DFT results

Q: What does HSE06 give for monoclinic MgPbS₂Se₂Zn₂ (Cm, monoclinic)?
A: The atomic volume is 23 Å^3/atom.

Q: What does rev-vdW-DF2 give for B3N2P (Fmm2)?
A: The absorption edge at α = 10 μm⁻¹ is 2.239 eV, the R(589 nm) is 32.56 %, the refractive index n (λ = 589 nm) is 3.655, the absorption index k at 589 nm is 0.091, the refractive index n (λ = 193 nm) is 1.723 and the absorption index k at 193 nm is 0.746.